Computed values

* zircon-type ZrSiO₄, carbon replacing silicon (CSi): r²SCAN (remark: this charge state isn't settled) Bader charge of the C atom (defect charge -2) 0.94 e